DFT results

The point defect In(Hf) in monoclinic hafnium oxide (space group P21/c) (charge 0, spin 1/2, about C1 symmetry, nucleus: Hf with 7 O at 2.07 to 2.18 Å, 2.07 Å from the atom with the most spin) was studied in DD-PBE0 on HSE06 geometries (remark: a lower, rearranged state exists; the isotropic part lacks core polarization), where its ¹⁷⁷Hf Fermi contact hyperfine interaction equals -21.5 MHz and its dipolar ¹⁷⁷Hf hyperfine coupling constant T (A∥ = a_iso + 2T) equals 0.72 MHz.
Within PBE0-D3(BJ)/SMD//B3LYP-D4 with no outer waters, the aqueous ligand exchange [Ru(H2O)6]³⁺ + C2H6O7P2²⁻ → [Ru(C2H6O7P2)(H2O)4]⁺ + 2 H2O (ligand, in any protonation state: 1-hydroxyethane-1,1-diphosphonate) (remark: the same calculation in ωB97M-V/SMD missed its lab check; the method's mean absolute error on like measurements is 8.8 log units) is found to have a binding constant expressed as log10 K at 25 °C of 27.6.
Within a collision-limit estimate on CCSD(T)//PBE0-D3(BJ) with Lindemann falloff, the gas-phase reaction N2O → N2 + O (remark: not checked against measurements; the products need a change of spin) is found to have a log k upper limit (base 10, k in s⁻¹) at 300 °C and 100 Pa N2 of -4.6.
Within PBEsol on rescaled r²SCAN geometries, a self-supporting film (orientation (100), thickness 1.24 nm) of cobalt disilicide (CoSi2) (space group Fm-3m) (9-atomic-layer slab, Si termination on both surfaces, ordered H overlayer adsorbed on the upper one at a coverage of 7.1 atoms/nm²) (remark: not checked against measurements) is found to have a surface binding energy per adsorbed H atom with respect to ½ H2 (negative if favourable, not ZPE-corrected) of -0.62 eV.
antipolar orthorhombic (Pbca) Hf0.25Zr0.75O2 doped with 6.25 cat.% Ce (stress-free, Zr23Hf7Ce2O64 SQS supercell, one configuration) was studied in GGA-PBEsol, where its shortest axis of the pseudocubic unit cell equals 5.044 angstrom, its intermediate pseudo-cubic cell parameter equals 5.092 angstrom and its length of the longest pseudocubic cell edge equals 5.257 angstrom.
The point defect Cl(i) in ferroelectric lithium niobate (space group R3c) was studied in HSE06 hybrid DFT (remark: a lower state may be missing; the guest may have taken a host atom's site; the host's gap is unsure; this method missed its lab check), where its transition level (+1/+3) above Ev equals 2.03 eV, its transition level (+1/+3) below Ec equals 3.20 eV, its transition level (-1/+1) above Ev equals 2.90 eV and its transition level (-1/+1) below Ec equals 2.33 eV.
Within r²SCAN+rVV10, a free-standing wurtzite (P6_3mc) AlN(0001) slab with 6 cation layers (2×2 in-plane cell, positive termination decorated with Cl⁻ and negative termination with H⁺, 4 of each per 33 Å²) (remark: not checked against measurements) is found to have a layer-resolved ECoN, cation layer 1 from the positive (P+) polar surface of 5.6, a layer-resolved ECoN, cation layer 2 from the positive (P+) polar surface of 4.0, a layer-resolved ECoN, cation layer 3 from the positive (P+) polar surface of 4.0, a layer-resolved ECoN, cation layer 4 from the positive (P+) polar surface of 4.0, a layer-resolved ECoN, cation layer 5 from the positive (P+) polar surface of 4.0 and a layer-resolved ECoN, cation layer 6 from the positive (P+) polar surface of 4.0.
The etch step (*Ge)2GeCl2 → the surface without it + GeCl2(g) (GeCl2 leaving; once the site has reacted with 1 HCl) on Ge(111), with one Cl on each top Ge atom (1.25 nm² cell) was studied in transition-state theory on r²SCAN+rVV10 (remark: this method missed its lab check on barriers; includes the strain of a crowded layer; the products lie above the transition state), where its log10(k [s⁻¹]) of the activated step at 25 °C equals -2.3, its log10(k [s⁻¹]) of the activated step at 250 °C equals 4.9 and its log10(k [s⁻¹]) of the activated step at 600 °C equals 8.8.